Simulation summary

Within GGA-PBEsol, cubic strontium fluoride(110) surface (thickness t = 6.1 Å) is found to have a nearest-neighbor distance averaged over all atoms of 2.429 angstrom, a distance between the top and bottom atomic planes of the slab of 4.001 angstrom and a closest atom–atom distance of 2.394 angstrom.
Within GGA-PBEsol, neutral V_{In} in ordered In0.5Al1.5O3 in R3 (periodic cell with 40 atoms) is found to have a total spin moment m_s of the cell of 3 Bohr magnetons and a largest local magnetic moment (spin contribution) of 0.413 Bohr magnetons.
SnGeSi4O12 in C2 was studied in GGA-PBE, where its mixing enthalpy with respect to C2 GeSi2O6 and C2 SnSi2O6 equals 4.183 meV per atom.
Within GGA-PBE, As1 Au1 Te2(11-20) surface in P3m1 (thickness t = 4.7 Å) is found to have an ionization potential (IP) of 4.54 eV.
Within HSE06@PBE, a sheet of In4Se3S in C2/m (1 layer) (remark: doubtful) is found to have an electron affinity of 4.07 eV.
A slab model of the (001) surface of Au1 Cu1 Sn1 (film thickness ca. 13 Å, Miller indices {001} in the underlying tetragonal lattice, Pb substitution at the outermost Sn positions) was studied in r²SCAN (remark: doubtful), where its E_vac − E_F equals 4.19 eV.
Within GGA-PBEsol, Co2 Ga3 Ir1(110) surface in P4/mmm (thickness t = 8.3 Å) is found to have a surface energy σ of 1.61 J m-2.
Within GGA-PBEsol, ordered AgAl0.5Ga0.5Se2 in I-4 is found to have a formation enthalpy of -0.49 eV per atom.
Within HSE03, Cr1 Hf1 N3 Ti1(010) surface in Imm2 (thickness t = 8.6 Å) (remark: doubtful: this k-mesh is coarse for a metal) is found to have an E_vac − E_F of 2.61 eV.
N substituting for O (site 4 of 4) in MgZn3O4 in P3m1 (25% N) was studied in GGA-PBEsol, where its a-axis length equals 3.210 angstrom, its c-axis lattice parameter equals 10.52 angstrom, its average bond length at the dopant site (4 nearest neighbors) equals 1.959 angstrom and its volume change per atom equals -0.725 %.
Al substituting for Ge (site 1 of 3) in SnGe3C4 in Pm (1 in 12) was studied in PET-OMAD-S (machine-learned potential), where its ΔE_sub equals -0.56 eV.
Within SevenNet-l3i5 (machine-learned potential), D022-TiGa3(100) surface in I4/mmm (thickness t = 3.7 Å) is found to have a surface energy σ of 1.20 J m-2.
Ge1 Ir1 Pt1 Si1(100) surface in Pmn21 (thickness t = 3.6 Å) was studied in GGA-PBEsol, where its surface energy σ equals 1.38 J m-2.
Within PBE+D3(BJ), niobium diselenide in P63/mmc is found to have a DOS near E_F (about ±0.2 eV) of 0.859 states/eV per atom.
NaLiGa8 in C2/m was studied in PET-OMat-S (machine-learned potential), where its lowest optical phonon frequency at Γ (imaginary shown as negative) equals 37.66 cm⁻¹.
A slab model of the (110) surface of sodium selenide (thickness t ≈ 10 Å) was studied in GGA-PBE, where its ionization potential (IP) equals 4.60 eV.
Within r²SCAN, the (110) surface of TiSnS4 in Imma (5.1 Å film) (remark: doubtful: it includes the strain energy of another functional's geometry) is found to have a surface energy σ of 0.35 J m-2.
Ga1 N5 Sc3 Y1 in Cm was studied in HSEsol, where its calculated energy band gap equals 1.57 eV.
Within r²SCAN, neutral V_{Si} (next to 6 Si, 4 Ti and 2 Zr) in ordered Zr0.25Ti0.75Si2 in Amm2 (periodic cell with 36 atoms) is found to have a DOS near E_F (about ±0.4 eV) of 0.285 states/eV per atom.
Within GGA-PBEsol, Cl_{O} in cesium oxide in Pnnm (1 out of 8) is found to have an a-axis length of 7.210 angstrom, a length of lattice vector b of 7.038 angstrom, a c-axis lattice parameter of 4.252 angstrom, an average bond length at the dopant site (4 nearest neighbors) of 3.263 angstrom and a volume change per atom of 13.92 %.
Within GGA-PBE, Sb substituting for Zr in HfZrO4 in C2/m (25% Sb) is found to have an a-axis length of 11.49 angstrom, a length of lattice vector b of 4.036 angstrom, a c-axis lattice parameter of 8.073 angstrom, an average bond length at the dopant site (6 nearest neighbors) of 2.145 angstrom and a volume change per atom of 1.017 %.
Ga_{In} in indium in Fm-3m (1 out of 27) was studied in PET-OMAD-S (machine-learned potential), where its ΔE_sub equals 0.18 eV.
Neutral V_{N} (next to 6 Zr) in ordered Hf0.5Zr0.5N in P-3m1 (vs. pure elements, 32 atoms/cell) was studied in SCAN (remark: doubtful: it includes the strain energy of another functional's geometry), where its E_f equals 3.91 eV.
Within GGA-PBE, Co2 Hf1 Si2 in I4/mmm is found to have a formation enthalpy of -0.74 eV per atom.